silver-containing Σ = 5 (001) twist boundary in face-centred cubic Ir, sitting substitutionally on Ir positions, solute excess counted as 1.35 solute atoms per nm² / PBEsol with spin–orbit coupling + Landauer transport (remark: the same calculation in r2SCAN missed its lab check on pure metals' clean boundaries; may not be converged) / ΔRA relative to the clean boundary 0.065 fΩ m² / specific resistance (resistance × area) 0.677 fΩ m² / electron reflection coefficient R (mean) 56.5 % / ballistic Landauer conductance per unit area 0.8357 ×10¹⁵ S/m²
C at the Σ13 (510)[001] symmetric tilt grain boundary in bcc W, interstitial, 1.3 solute atoms per nm² / PBEsol with spin–orbit coupling + Landauer transport (remark: the same calculation in r2SCAN missed its lab check on pure metals' clean boundaries; may not be converged) / ΔRA relative to the clean boundary 0.033 fΩ m² / specific resistance (resistance × area) 0.975 fΩ m² / electron reflection coefficient R (mean) 44.2 % / ballistic Landauer conductance per unit area 0.4534 ×10¹⁵ S/m²
Cu substituting for Al at the Σ5 (310)[001] symmetric tilt grain boundary in θ-CuAl2, boundary loaded with 1.1 solute atoms per nm² / LAK + Landauer transport (remark: the same calculation in r2SCAN missed its lab check on pure metals' clean boundaries; may include another fault beside the boundary; may not be converged) / ΔRA relative to the clean boundary 0.027 fΩ m² / specific resistance (resistance × area) 0.551 fΩ m² / electron reflection coefficient R (mean) 33.4 % / ballistic Landauer conductance per unit area 0.6057 ×10¹⁵ S/m²
Mn at the Σ11(113)[1-10] STGB in bcc Mo, sitting substitutionally on Mo positions, solute excess counted as 1.01 solute atoms per nm² / LDA + Landauer transport (remark: the same calculation in r2SCAN missed its lab check on pure metals' clean boundaries; what a magnetic solute adds depends strongly on the functional; the functionals differ on the solute's moment; may not be converged; its magnetic state is unsure) / ΔRA relative to the clean boundary 0.021 fΩ m² / specific resistance (resistance × area) 0.823 fΩ m² / electron reflection coefficient R (mean) 51.2 % / ballistic Landauer conductance per unit area 0.6224 ×10¹⁵ S/m²
Cu_Ni at the Σ7 (321)[-111] STGB in CsCl-type NiAl, boundary loaded with 3.26 solute atoms per nm² / PBEsol + Landauer transport (remark: the same calculation in r2SCAN missed its lab check on pure metals' clean boundaries; may not be converged) / ΔRA relative to the clean boundary 0.004 fΩ m² / specific resistance (resistance × area) 0.713 fΩ m² / electron reflection coefficient R (mean) 42.8 % / ballistic Landauer conductance per unit area 0.6003 ×10¹⁵ S/m²
Zn impurity at the hcp Ru (20-21)[1-210] symmetric tilt GB, sitting substitutionally on Ru positions, solute excess counted as 4.18 solute atoms per nm² / PBEsol + Landauer transport (remark: the same calculation in r2SCAN missed its lab check on pure metals' clean boundaries; may not be converged) / ΔRA relative to the clean boundary 0.225 fΩ m² / specific resistance (resistance × area) 0.697 fΩ m² / electron reflection coefficient R (mean) 51.0 % / ballistic Landauer conductance per unit area 0.7318 ×10¹⁵ S/m²
cobalt-containing Σ = 5 (001) twist boundary in face-centred cubic Cu, sitting substitutionally on Cu positions, solute excess counted as 3.13 solute atoms per nm² / PBEsol + Landauer transport (remark: the same calculation in r2SCAN missed its lab check on pure metals' clean boundaries; the functionals differ widely on the added resistance; what a magnetic solute adds depends strongly on the functional; may not be converged) / ΔRA relative to the clean boundary 0.21 fΩ m² / specific resistance (resistance × area) 0.370 fΩ m² / electron reflection coefficient R (mean) 29.1 % / ballistic Landauer conductance per unit area 0.7870 ×10¹⁵ S/m²
Mn substituting for Sc at the Σ3 (112)[1-10] symmetric tilt grain boundary in L12 Al3Sc, 1.22 solute atoms per nm² / r²SCAN + Landauer transport (remark: this method missed its lab check on pure metals' clean boundaries; what a magnetic solute adds depends strongly on the functional; may not be converged) / ΔRA relative to the clean boundary 0.14 fΩ m² / specific resistance (resistance × area) 1.92 fΩ m² / electron reflection coefficient R (mean) 51.9 % / ballistic Landauer conductance per unit area 0.2707 ×10¹⁵ S/m²